DFT results

We ran BEEF-vdW on a (110) film of Cu1 Ir1 Ti4 (about 8 Å thick, with Au for the outermost Cu) and found that its density of states within about 0.2 eV of the Fermi energy is 1.059 states/eV per atom, its spin polarization near the Fermi level is 17.27 % and its largest local magnetic moment (spin contribution) is 0.632 μ_B.
When the (10-10) facet of Ga3 Ni1 Rh2 Zr3 [P-62m, hexagonal] (18.5 Å film) is calculated with PBEsol, the density of states within about 0.2 eV of the Fermi energy is 0.641 states/eV per atom.
When Al6 Ni3 Pt1 [P3m1, trigonal] is calculated with r²SCAN, the density of states within about 0.2 eV of the Fermi energy is 0.214 states/eV per atom.
We ran r²SCAN on the (001) facet of Ge1 Nb1 [P2_13, cubic] (12.7 Å film) and found that its density of states within about 0.2 eV of the Fermi energy is 0.467 states/eV per atom.
We ran PBEsol on the (001) facet of N2 V1 Zr2 [C2/m, monoclinic] (11.0 Å film) and found that its density of states within about 0.2 eV of the Fermi energy is 0.638 states/eV per atom and its spin polarization near the Fermi level is 32.32 %.
We ran BEEF-vdW on the (100) surface of Rh5Al [Cmmm] (11.3 Å film) and found that its density of states within about 0.2 eV of the Fermi energy is 1.349 states/eV per atom.
When the (10-10) facet of Cu3 Ga2 Mg1 [P6_3/mmc, hexagonal] (3.6 Å film) is calculated with HSE06 (remark: doubtful), the density of states within about 0.2 eV of the Fermi energy is 0.298 states/eV per atom.
We ran r²SCAN on a (110) film of Mg4ZnGa (about 12 Å thick) (remark: doubtful) and found that its density of states within about 0.2 eV of the Fermi energy is 0.411 states/eV per atom.
When the (100) facet of Ni2 Sb1 Zr2 [P4/mbm, tetragonal] (10.2 Å film) is calculated with PBEsol, the density of states within about 0.2 eV of the Fermi energy is 0.670 states/eV per atom.
When the (001) facet of Nb5 Ta6 [C2/m, monoclinic] (18.5 Å film) is calculated with vdW-DF3-opt1, the density of states within about 0.2 eV of the Fermi energy is 1.386 states/eV per atom.
We ran HISS on the (100) facet of Ag2 B1 Ba1 Se4 [I-42m, tetragonal] (10.2 Å film) and found that its density of states within about 0.2 eV of the Fermi energy is 0.284 states/eV per atom.
When the (100) facet of Rh1 Sn2 Sr1 Zn1 [P4/nmm, tetragonal] (4.6 Å film) is calculated with WC (remark: doubtful), the density of states within about 0.2 eV of the Fermi energy is 0.528 states/eV per atom.
We ran PBEsol on the (10-10) facet of Cu3 Mg1 Zn2 [P6_3/mmc, hexagonal] (7.2 Å film) and found that its density of states within about 0.2 eV of the Fermi energy is 0.306 states/eV per atom.
We ran r²SCAN-L on a sheet of S10 Ta2 W3 [Cm, monoclinic] (1 layer) and found that its density of states within about 0.2 eV of the Fermi energy is 0.320 states/eV per atom.
When a sheet of Hf2 Se4 Te2 Ti1 [Cm, monoclinic] (2 layers) is calculated with r²SCAN+D3(BJ), the density of states within about 0.2 eV of the Fermi energy is 0.211 states/eV per atom.
We ran HSE06 on the (001) facet of Ag1 Ce1 Si2 [Cmcm, orthorhombic] (8.3 Å film) and found that its density of states within about 0.2 eV of the Fermi energy is 0.338 states/eV per atom, its spin polarization near the Fermi level is -2.36 % and its largest local magnetic moment (spin contribution) is 0.985 μ_B.